Calculated properties

1. α-cristobalite SiO2(101) with 4.9 single silanols per nm², reaction O-Sn(NMe2)3* + H2O2 → O-Sn(NMe2)2(OOH)* + HNMe2 (co-reactant's ligand exchange; following O-H* + Sn(NMe2)4 → O-Sn(NMe2)3* + HNMe2; the grafted Sn is bonded to one O of the surface), 1.63 nm² cell: transition-state theory on HSE06-D3(BJ)//r2SCAN+rVV10 (remark: r2SCAN+rVV10 missed its lab check on barriers; the products lie above the transition state) log10 of the barrier-crossing rate in s⁻¹ per vacant site from the gas phase at 400 °C and 1 Torr 4.3, log10 surface reaction rate constant (s⁻¹, from the adsorbed state, 100 °C) 8.9, log10 surface reaction rate constant (s⁻¹, from the adsorbed state, 200 °C) 9.3, log10 surface reaction rate constant (s⁻¹, from the adsorbed state, 300 °C) 9.6, log10 surface reaction rate constant (s⁻¹, from the adsorbed state, 400 °C) 9.8